1. rhombohedral CdAl₄As₄Se in R3m: DFT-r2SCAN largest longitudinal e 0.06 C/m², largest longitudinal d 0.5 pC/N, largest shear d 0.5 pC/N, size of hydrostatic d 0.4 pC/N, largest longitudinal g 4.9 mV m/N, largest thickness coupling k2 0.0 %
2. cubic AgAlCr₄S₈ in F-43m: r2SCAN and PBEsol+U largest longitudinal e 0.14 C/m², largest longitudinal d 1.6 pC/N, largest shear d 2.8 pC/N, size of hydrostatic d 0.0 pC/N, largest longitudinal g 14.9 mV m/N, largest thickness coupling k2 0.1 %
3. Ag2ZnSiS4 in Pc: DFT-r2SCAN largest longitudinal e 0.33 C/m², largest longitudinal d 5.8 pC/N, largest shear d 9.8 pC/N, size of hydrostatic d 1.0 pC/N, largest longitudinal g 72.6 mV m/N, largest thickness coupling k2 1.2 %
4. Mg2Co3O8 in P63mc: r2SCAN+U and HSE06 largest longitudinal e 0.24 C/m², largest longitudinal d 1.7 pC/N, largest shear d 4.2 pC/N, size of hydrostatic d 0.3 pC/N, largest longitudinal g 21.7 mV m/N, largest thickness coupling k2 0.2 %
5. hexagonal La₃ZnAlS₇ in P6₃: DFT-r2SCAN largest longitudinal e 1.23 C/m², largest longitudinal d 42.9 pC/N, largest shear d 45.8 pC/N, size of hydrostatic d 12.0 pC/N, largest longitudinal g 211 mV m/N, largest thickness coupling k2 14.4 %
6. TaON in I41md: DFT-r2SCAN largest longitudinal e 2.18 C/m², largest longitudinal d 14.0 pC/N, largest shear d 33.1 pC/N, size of hydrostatic d 6.4 pC/N, largest longitudinal g 44.3 mV m/N, largest thickness coupling k2 5.8 %
7. rhombohedral FeScIn₂O₆ in R3: r2SCAN+U and HSE06 largest longitudinal e 1.16 C/m², largest longitudinal d 5.6 pC/N, largest shear d 5.9 pC/N, size of hydrostatic d 3.8 pC/N, largest longitudinal g 33.3 mV m/N, largest thickness coupling k2 3.3 %
8. tetragonal CuGa₂AsTe₂ in I-4m2: r2SCAN+rVV10 and r2SCAN largest longitudinal e 0.16 C/m², largest longitudinal d 1.9 pC/N, largest shear d 3.3 pC/N, size of hydrostatic d 0.0 pC/N, largest longitudinal g 15.1 mV m/N, largest thickness coupling k2 0.2 %
9. tetragonal Nb₂Co₂InSb in I-42d: DFT-r2SCAN largest longitudinal e 1.76 C/m², largest longitudinal d 12.8 pC/N, largest shear d 22.3 pC/N, size of hydrostatic d 0.0 pC/N, largest longitudinal g 37.0 mV m/N, largest thickness coupling k2 3.7 %
10. rhombohedral ZnSe in R3m: DFT-r2SCAN largest longitudinal e 0.02 C/m², largest longitudinal d 0.3 pC/N, largest shear d 0.6 pC/N, size of hydrostatic d 0.2 pC/N, largest longitudinal g 3.6 mV m/N, largest thickness coupling k2 0.0 %
11. monoclinic V₂OF₇ in Cm: r2SCAN+U+rVV10 and HSE06 largest longitudinal e 1.11 C/m², largest longitudinal d 31.9 pC/N, largest shear d 29.0 pC/N, size of hydrostatic d 30.9 pC/N, largest longitudinal g 185 mV m/N, largest thickness coupling k2 18.6 %
12. MgCd4O5 in I-4: DFT-r2SCAN largest longitudinal e 1.02 C/m², largest longitudinal d 14.0 pC/N, largest shear d 24.6 pC/N, size of hydrostatic d 0.0 pC/N, largest longitudinal g 128 mV m/N, largest thickness coupling k2 6.9 %